Computed values

| Compound | Symmetry | Case | Functional | Remark | Result |
|---|---|---|---|---|---|
| monoclinic HfO2 | P21/c | W on Hf's site next to interstitial H, charge -1, spin 1, about C1 symmetry | r2SCAN on HSE06 geometries | - | total hydrogen spin population 0.08 electrons; total hafnium spin population 0.09 electrons; total oxygen spin population 0.41 electrons; total tungsten spin population 1.43 electrons |
| cubic yttrium(III) oxide | Ia-3, #206 | complex formed by an O interstitial and the H interstitial, spin-1/2 center with charge 0 and roughly C1 symmetry | DD-PBE0 on HSE06 geometries | this charge is never the stable one | total hydrogen spin population 0.00 electrons; total oxygen spin population 1.01 electrons; total yttrium spin population -0.01 electrons |